Task: estimate the scalar-relativistic r2SCAN result for an isolated pair of neutral P and Ni atoms (lowest electronic state found).
Answer: energy of the HOMO with the atoms 0.5 Å apart -6.15 eV, energy of the HOMO with the atoms 0.6 Å apart -6.71 eV, energy of the HOMO with the atoms 0.7 Å apart -5.24 eV, energy of the HOMO with the atoms 0.8 Å apart -4.98 eV, energy of the HOMO with the atoms 0.9 Å apart -5.08 eV and energy of the HOMO with the atoms 1 Å apart -5.37 eV

Task: estimate the r2SCAN+rVV10 result for the band of the O-H stretch of OH bonded to Hf (the 3rd highest in wavenumber of 3 such; one mode per cell) at the reacting site before the step Hf-O-H* + HfCl4 → Hf-O-HfCl3* + HCl (earlier: HfCl4 binds at O-H and loses Cl as HCl, then H2O replaces the grafted group's Cl with OH, releasing HCl (three times)) on hydroxylated α-cristobalite SiO2(101) (single silanols, 4.9 OH/nm²) (1.6 nm² cell).
Answer: mean internuclear distance r of the bonds taking part in the stretch 0.962 Å and axial component of the bond's Cartesian interatomic force constant 49.6 eV/Å²

Task: estimate the r2SCAN result for the laterally shifted antiphase boundary on (110) in BN [F-43m, cubic] (after sliding sideways from the ideal structure).
Answer: expansion normal to the fault plane 0.163 Å

Task: estimate the HSE06-D3(BJ)//r2SCAN+rVV10 result for the reaction O-H* + Mo(NtBu)2(NMe2)2 → O-Mo(NtBu)2(NMe2)* + HNMe2 (Mo(NtBu)2(NMe2)2 = bis(tert-butylimido)bis(dimethylamido)molybdenum) on amorphous Al2O3 with 7.2 OH per 100 Å² of surface (2.22 nm² cell) (remark: not checked against measurements; one patch of a glass that a learned potential made; the path is probably at a poor site; the slab has a lower form).
Answer: E(adsorbed products) − E(separated reactants) -1.40 eV, reaction energy from the separated reactants to the separated products -0.33 eV and reaction energy for desorption of the gaseous product 1.07 eV

Task: estimate the CCSD(T)//PBE0-D3(BJ) result for the gas-phase reaction SnCl2(OH)2 → SnCl(OH)2 + Cl.
Answer: bond dissociation enthalpy (BDE) at 298 K 357.3 kJ/mol

Q: What does harmonic transition-state theory on r2SCAN+rVV10//rev-vdW-DF2 give for the reaction CH3CH2CH2* → CH3CHCH2* + H* on Si-terminated MnP-type RhSi(011) (axes b < a < c) (remark: the same calculation in rev-vdW-DF2 missed its lab check on barriers)?
A: The lg(k_fwd/s⁻¹) at 200 °C is 0.9, the lg(k_fwd/s⁻¹) at 300 °C is 3.1, the lg(k_fwd/s⁻¹) at 400 °C is 4.7 and the log₁₀(k_−1/s⁻¹), reverse step, per site with θ = 1 for each reacting adsorbate, T = 300 °C is 8.5.

Task: estimate the CCSD(T)//ωB97X-D3(BJ) result for the gas-phase dissociative ionization e⁻ + nPrOH → CH3CH2CH2O + H⁺ + 2 e⁻ (parent molecule: 1-propanol).
Answer: thermodynamic energy threshold E_thr at 0 K 18.04 eV

Task: estimate the HSE06 result for boron on the oxygen site in C-type Sc2O3 (remark: this charge state isn't settled).
Answer: distance between B and its nearest neighbor Sc in the -3 charge state 2.11 Å and displacement of B from the lattice site in charge state -3 0.31 Å

Task: estimate the ωB97M-V//ωB97X-D3(BJ) result for the gas-phase dissociative electron attachment e⁻ + GeH3Cl → GeH3⁻ + Cl (remark: not checked against measurements).
Answer: thermodynamic energy threshold E_thr at 0 K 2.47 eV

Task: estimate the r2SCAN result for an O atom (bonded to 1 In, 1 Ga and 1 Zn; to 2 In, 1 Ga and 1 Zn without the defect; 2.18 Å from the defect) at an O vacancy holding one H (charge -1; as H on metal; the missing O was bonded to 2 In and 1 Ga; nearest metals In at 1.9 Å, Ga at 1.9 Å, In at 2.1 Å, Zn at 3.9 Å and Zn at 3.9 Å) in low-density a-InGaZnO4 model with ρ = 5.53 g·cm⁻³ (remark: such values missed their lab check; a learned potential made the glass; metals trap two of the electrons, and in HSE06 such forms are almost never as stable as charge +1).
Answer: ¹⁷O quadrupole coupling constant (C_Q) 3.11 MHz and asymmetry ηQ of the quadrupole coupling tensor 0.69

Q: What does HSE06 give for a hydrogen interstitial paired with the silicon vacancy in Si2N2O [Cmc21, orthorhombic] (charge -2, spin 1/2, about C1 symmetry, nucleus: N with 2 Si at 1.62 to 1.63 Å, 3.09 Å from the atom with the most spin)?
A: The ¹⁴N Fermi contact hyperfine constant is 11.6 MHz, the ¹⁴N anisotropic hyperfine constant b (A∥ = a + 2b) is 2.09 MHz, the ¹⁴N nuclear quadrupole coupling constant is -1.15 MHz, the asymmetry of the EFG tensor is 0.84, the Voronoi atomic spin population ρ is 0.042 electrons and the site-projected net spin of s character (PAW sphere) is 0.004 electrons.

Q: What does a mean-field microkinetic model on optB88-vdW//rev-vdW-DF2 (worse than guessing on published processes) give for three-step thermal ALD of MoSi2 with MoF6, SiHCl3 and H2 pulses, in that order, on Si-terminated tetragonal MoSi2(112) (doses: 10 Pa for 2 s then 100 Pa for 10 s then 100 Pa for 10 s, with 5 s purges) (remark: this model missed its lab check; saturation is unsure, as dense layers rebuild the surface; no growth of MoSi2; that may be false, as this functional puts deposition too far uphill)?
A: The net Mo GPC at 400 °C is 0.00 atoms/nm² and the net Si GPC at 400 °C is 0.00 atoms/nm².